DFT results

* (10-10) hexagonal BeLi6O4 surface (P63mc): DFT-r2SCAN surface energy 0.79 J/m²
* Fe2CoAs2P4 (P-1), wavelength: 248: HSE06 with independent particles absorption coefficient at 248 nm on HSE06's bands 160.00 per μm, electronic permittivity by independent particles on HSE06's bands 15.24
* Be2SiAs2Te (I-4m2), temperature: 300: r2SCAN+rVV10 lattice thermal conductivity in its best direction at 300 K by the Boltzmann equation in r2SCAN 94.07 W/(m K), mean lattice thermal conductivity with one isotope of each element at 300 K by the Boltzmann equation in r2SCAN 95.28 W/(m K), share of the heat-carrying phonons' scattering that is by four-phonon collisions at 300 K by the Boltzmann equation in r2SCAN 11.9 %, free path beyond which half of the heat is carried at 300 K by the Boltzmann equation in r2SCAN 225.2 nm, lattice thermal conductivity along a at 300 K by the Boltzmann equation in r2SCAN 94.07 W/(m K), lattice thermal conductivity along b at 300 K by the Boltzmann equation in r2SCAN 94.07 W/(m K)
* hexagonal B4Hf2InTi (P-6m2): phonons alone in r2SCAN, at 300 K mean free path of electrons at 300 K in r2SCAN 11.0 nm
* InAl3Bi4 (I-42m): DFT-r2SCAN density 6.36 g/cm³, energy above competing phases 4 meV/atom, cohesive energy 2.81 eV/atom, states at Fermi level 0.00 per eV per atom
* tetragonal AlB2 (I41/amd): isotropic Eliashberg theory in r2SCAN superconducting temperature by isotropic Eliashberg theory in r2SCAN, with any correction for spin-orbit coupling 0.8 K
* orthorhombic CdK2Se2SnTe2 (Fmm2): DFT-HSE06 computed band gap 2.08 eV
* triclinic Zn(OH)2·H2O (P1): DFT-r2SCAN volume 9.6 Å³ per atom
* cubic CoGe: DFT-r2SCAN volume 12.1 Å³ per atom
* rhombohedral Cl2STh2 (R-3m): r2SCAN+rVV10, for the best-conducting or the mean polarisation (remark: above a zero of ε1 at 2.45 eV that is too damped to count) energy of the lowest plasmon for the best-conducting or the mean polarisation 8.68 eV
* Zr2CI2 (P-3m1): r2SCAN, from the optical spectrum plasma energy of the free electrons 1.76 eV
* cubic BiCsMg (P213): HSE06 with spin-orbit coupling excess of the least direct gap over the band gap by HSE06 with spin-orbit coupling 0.26 eV, narrowing of HSE06's band gap by spin-orbit coupling 0.43 eV